compound; system; functional; remark; quadrupole coupling C_Q of ⁷¹Ga [MHz]
reduced-density amorphous InGaZnO4 (ρ = 4.75 g cm⁻³); "Ga atom (bonded to 4 O; 3.02 Å from the defect) at an O vacancy (charge 0; the missing O was bonded to 2 In and 1 Zn; nearest metals Zn at 1.6 Å, In at 1.9 Å, In at 2.5 Å, Ga at 3.0 Å and Ga at 3.5 Å)"; HSE06 on r2SCAN geometries; "such values missed their lab check; a learned potential made the glass"; -18.6